{"compound": "amorphous Ti58Hf31Nb11 oxide", "method": "r2SCAN+rVV10", "remark": "a learned potential made the glass", "density [g/cm³]": 5.835, "E [GPa]": 124, "average cation coordination number": 5.99, "average bond length [Å]": 2.007, "formation energy per atom (E_form) [eV atom⁻¹]": -3.36}
{"compound": "Fe0.74Si0.16B0.1 metallic glass", "method": "r²SCAN", "remark": "a learned potential made the glass", "density [g/cm³]": 6.935, "average coordination number": 12.2, "average bond length [Å]": 2.519, "formation energy per atom (E_form) [eV atom⁻¹]": -0.0489}
{"compound": "a-Al0.71Si0.22Hf0.07O1.645", "method": "r2SCAN+rVV10", "remark": "a learned potential made the glass", "density [g/cm³]": 3.535, "E [GPa]": 137, "average cation coordination number": 4.61, "average bond length [Å]": 1.805, "formation energy per atom (E_form) [eV atom⁻¹]": -3.18}
{"compound": "a-Al0.56Y0.25Hf0.13Ta0.06O1.625", "method": "r2SCAN+rVV10", "remark": "a learned potential made the glass", "density [g/cm³]": 5.108, "E [GPa]": 134, "average cation coordination number": 5.41, "average bond length [Å]": 2.025, "formation energy per atom (E_form) [eV atom⁻¹]": -3.45}
{"compound": "a-Hf0.52Sc0.48O1.76", "method": "r2SCAN+rVV10", "remark": "a learned potential made the glass", "density [g/cm³]": 7.057, "E [GPa]": 149, "average cation coordination number": 6.19, "average bond length [Å]": 2.111, "formation energy per atom (E_form) [eV atom⁻¹]": -3.77}
{"compound": "amorphous Al34Hf33Si33 oxide", "method": "r2SCAN+rVV10", "remark": "a learned potential made the glass", "density [g/cm³]": 5.200, "E [GPa]": 126, "average cation coordination number": 4.96, "average bond length [Å]": 1.884, "formation energy per atom (E_form) [eV atom⁻¹]": -3.29}
{"compound": "amorphous Zr51Ni29Cu13W7", "method": "r²SCAN", "remark": "a learned potential made the glass", "density [g/cm³]": 8.096, "average coordination number": 12.2, "average bond length [Å]": 2.910, "formation energy per atom (E_form) [eV atom⁻¹]": -0.142}
{"compound": "a-As0.45Te0.37Se0.18", "method": "r2SCAN+rVV10", "remark": "a learned potential made the glass", "density [g/cm³]": 5.056, "E [GPa]": 18.2, "average coordination number": 2.48, "average bond length [Å]": 2.572, "formation energy per atom (E_form) [eV atom⁻¹]": 0.0746}
{"compound": "Cu0.67W0.33 metallic glass", "method": "r²SCAN", "remark": "a learned potential made the glass", "density [g/cm³]": 12.87, "average coordination number": 12.3, "average bond length [Å]": 2.658, "formation energy per atom (E_form) [eV atom⁻¹]": 0.327}
{"compound": "a-Al0.72Ta0.28O1.78", "method": "r2SCAN+rVV10", "remark": "a learned potential made the glass", "density [g/cm³]": 4.902, "E [GPa]": 118, "average cation coordination number": 4.76, "average bond length [Å]": 1.852, "formation energy per atom (E_form) [eV atom⁻¹]": -3.14}
{"compound": "a-Si0.65Zr0.25Mg0.05Ti0.05O1.95", "method": "r2SCAN+rVV10", "remark": "a learned potential made the glass", "density [g/cm³]": 3.097, "E [GPa]": 76.2, "average cation coordination number": 4.51, "average bond length [Å]": 1.805, "formation energy per atom (E_form) [eV atom⁻¹]": -3.13}
{"compound": "a-As0.06Se0.67S0.27", "method": "r2SCAN+rVV10", "remark": "a learned potential made the glass", "density [g/cm³]": 3.638, "E [GPa]": 10.5, "average coordination number": 2.06, "average bond length [Å]": 2.291, "formation energy per atom (E_form) [eV atom⁻¹]": 0.0861}
{"compound": "a-In0.58Sn0.21Zn0.21O1.5", "method": "r2SCAN+rVV10", "remark": "a learned potential made the glass", "density [g/cm³]": 6.559, "E [GPa]": 108, "average cation coordination number": 5.39, "average bond length [Å]": 2.109, "formation energy per atom (E_form) [eV atom⁻¹]": -1.73}
{"compound": "amorphous Al70Mg24Hf6 oxide", "method": "r2SCAN+rVV10", "remark": "a learned potential made the glass", "density [g/cm³]": 3.627, "E [GPa]": 139, "average cation coordination number": 4.70, "average bond length [Å]": 1.886, "formation energy per atom (E_form) [eV atom⁻¹]": -3.20}
{"compound": "a-Mg0.5Al0.28Ta0.13Si0.09O1.425", "method": "a learned potential", "density [g/cm³]": 3.911, "number of atoms per unit volume [atoms/nm³]": 83.34, "average cation coordination number": 4.787}
{"compound": "a-As0.39S0.61", "method": "r2SCAN+rVV10", "remark": "a learned potential made the glass", "density [g/cm³]": 3.074, "E [GPa]": 13.9, "average coordination number": 2.39, "average bond length [Å]": 2.279, "formation energy per atom (E_form) [eV atom⁻¹]": -0.0682}
{"compound": "a-Ga0.15Ge0.46Te0.39", "method": "r2SCAN+rVV10", "remark": "a learned potential made the glass", "density [g/cm³]": 5.386, "E [GPa]": 41.7, "average coordination number": 3.38, "average bond length [Å]": 2.602, "formation energy per atom (E_form) [eV atom⁻¹]": -0.00872}
{"compound": "a-SiMgBaOxNy (Si:Mg:Ba = 55:40:5, O:N = 58:42)", "method": "r2SCAN+rVV10", "remark": "a learned potential made the glass", "density [g/cm³]": 3.089, "E [GPa]": 129, "average cation coordination number": 4.46, "average bond length [Å]": 1.958, "formation energy per atom (E_form) [eV atom⁻¹]": -2.19}
{"compound": "amorphous Ge49Se28Te23", "method": "r2SCAN+rVV10", "remark": "a learned potential made the glass", "density [g/cm³]": 5.097, "E [GPa]": 28.6, "average coordination number": 2.99, "average bond length [Å]": 2.588, "formation energy per atom (E_form) [eV atom⁻¹]": -0.0388}
{"compound": "amorphous Ge29In14Se40Te17", "method": "r2SCAN+rVV10", "remark": "a learned potential made the glass", "density [g/cm³]": 5.131, "E [GPa]": 26.8, "average coordination number": 3.12, "average bond length [Å]": 2.616, "formation energy per atom (E_form) [eV atom⁻¹]": -0.235}
{"compound": "a-SiTiScOx (Si:Ti:Sc = 86:9:5)", "method": "a learned potential", "density [g/cm³]": 2.284, "number of atoms per unit volume [atoms/nm³]": 65.68, "average cation coordination number": 4.079}
{"compound": "a-HfAlOxNy (Hf:Al = 83:17, O:N = 50:50)", "method": "r2SCAN+rVV10", "remark": "a learned potential made the glass", "density [g/cm³]": 9.110, "E [GPa]": 166, "average cation coordination number": 5.58, "average bond length [Å]": 2.102, "formation energy per atom (E_form) [eV atom⁻¹]": -2.60}
{"compound": "amorphous Al52Si27Ti11Hf10 oxide", "method": "r2SCAN+rVV10", "remark": "a learned potential made the glass", "density [g/cm³]": 3.568, "E [GPa]": 114, "average cation coordination number": 4.60, "average bond length [Å]": 1.812, "formation energy per atom (E_form) [eV atom⁻¹]": -3.17}
{"compound": "a-Ge0.2Si0.49Te0.31", "method": "r2SCAN+rVV10", "remark": "a learned potential made the glass", "density [g/cm³]": 4.213, "E [GPa]": 52.1, "average coordination number": 3.38, "average bond length [Å]": 2.470, "formation energy per atom (E_form) [eV atom⁻¹]": 0.114}
{"compound": "a-Ti0.46Nb0.32Ta0.22O2.27", "method": "r2SCAN+rVV10", "remark": "a learned potential made the glass", "density [g/cm³]": 4.991, "E [GPa]": 99.6, "average cation coordination number": 5.57, "average bond length [Å]": 1.944, "formation energy per atom (E_form) [eV atom⁻¹]": -3.07}
{"compound": "a-Si0.1Sb0.12Te0.195Se0.585", "method": "a learned potential", "density [g/cm³]": 4.564, "number of atoms per unit volume [atoms/nm³]": 31.06}
{"compound": "a-SiBaOxNy (Si:Ba = 75:25, O:N = 64:36)", "method": "r2SCAN+rVV10", "remark": "a learned potential made the glass", "density [g/cm³]": 3.569, "E [GPa]": 88.7, "average cation coordination number": 4.93, "average bond length [Å]": 2.153, "formation energy per atom (E_form) [eV atom⁻¹]": -2.35}
{"compound": "a-Ge0.45Si0.15Se0.4", "method": "r2SCAN+rVV10", "remark": "a learned potential made the glass", "density [g/cm³]": 4.455, "E [GPa]": 43.6, "average coordination number": 3.19, "average bond length [Å]": 2.428, "formation energy per atom (E_form) [eV atom⁻¹]": -0.0860}
{"compound": "a-Ge0.33Sb0.3Se0.37", "method": "r2SCAN+rVV10", "remark": "a learned potential made the glass", "density [g/cm³]": 5.216, "E [GPa]": 30.9, "average coordination number": 3.02, "average bond length [Å]": 2.596, "formation energy per atom (E_form) [eV atom⁻¹]": -0.0443}
{"compound": "amorphous Fe63P18Si14B5", "method": "r²SCAN", "remark": "a learned potential made the glass", "density [g/cm³]": 6.486, "average coordination number": 11.1, "average bond length [Å]": 2.492, "formation energy per atom (E_form) [eV atom⁻¹]": -0.0977}
{"compound": "amorphous Ta58Ga19Ti16Nb7 oxide", "method": "r2SCAN+rVV10", "remark": "a learned potential made the glass", "density [g/cm³]": 6.507, "E [GPa]": 98.1, "average cation coordination number": 5.40, "average bond length [Å]": 1.947, "formation energy per atom (E_form) [eV atom⁻¹]": -2.90}
{"compound": "a-SiMgOxNy (Si:Mg = 92:8, O:N = 95:5)", "method": "r2SCAN+rVV10", "remark": "a learned potential made the glass", "density [g/cm³]": 2.321, "E [GPa]": 72.3, "average cation coordination number": 4.02, "average bond length [Å]": 1.664, "formation energy per atom (E_form) [eV atom⁻¹]": -2.84}